| crystal | symmetry | measured | functional | bandgap (r2SCAN, SOC included) [eV] |
|---|---|---|---|---|
| hexagonal ZnSe | - | band gap 2.79 eV (wurtzite, 0 K) | r2SCAN with spin–orbit coupling | 1.80 |
| LaAgMo2O8 | P-3m1, #164 | - | r2SCAN with spin–orbit coupling | 3.48 |
| C8H6N2O4 | C2221, #20 | - | r2SCAN with spin–orbit coupling | 2.67 |
| Cs2SnBrCl3 | I4mm, #107 | - | r2SCAN with spin–orbit coupling | 1.44 |
| K3Rh(C2O4)2Cl2·4H2O | C2/m, #12 | - | r2SCAN with spin–orbit coupling | 2.42 |
| C12H16N6O20Zn | P-1 | - | r2SCAN with spin–orbit coupling | 2.01 |
| Ba2PbB6O12 | R-3, #148 | - | r2SCAN with spin–orbit coupling | 4.15 |
| TeO2 | C2, #5 | TeO2 (α, P41212): optical gap 3.75 eV | r2SCAN with spin–orbit coupling | 3.40 |
| Ba3SiSe5 | Pnma, #62 | band gap 2.58 eV (orthorhombic) | r2SCAN with spin–orbit coupling | 2.55 |
| K2RuONCl5 | Pnma, #62 | - | r2SCAN with spin–orbit coupling | 2.13 |
| PbLuAuS3 | Cmcm, #63 | - | r2SCAN with spin–orbit coupling | 1.20 |
| Na3AcO3 | Pm-3m, #221 | - | r2SCAN with spin–orbit coupling | 0.41 |